{"compound": "alpha-quartz SiO2", "space_group": "P3_221", "system": "As–vacancy complex (As_Si–V_O), charge 0, spin 1/2, about C1 symmetry, nucleus: As with 3 O at 1.77 to 1.78 Å, part of the defect, 2.93 Å from the atom with the most spin", "method": "r2SCAN on HSE06 geometries", "⁷⁵As nuclear quadrupole coupling constant [MHz]": -163, "spin-up minus spin-down electron count in the atom's Voronoi cell [electrons]": 0.168}
{"compound": "reconstructed fluorinated wurtzite ZnO(10-10) surface bearing F, after replacement of 3.0 O atoms per nm² with 2 F each", "system": "in-plane supercell area: 1.34 nm2", "method": "r2SCAN+rVV10", "remark": "a rebuilt layer, which a real surface needn't reach; from a provisional projection", "average ICOHP(F–Zn) (added F bound to 3 Zn, one or more of which sit over 0.6 Å above it) [eV]": -1.08, "mean ICOBI bond order of F–Zn bonds for an added F atom bound to 3 Zn with at least one of them over 0.6 Å higher than itself": 0.11}